TaNbO$_{5}$ (space group Pmc2$_{1}$) was studied in DFT-PBE, where its mixing energy relative to Ta$_{2}$O$_{5}$ and Nb$_{2}$O$_{5}$ in the Pbam structure equals 1.447 meV atom⁻¹.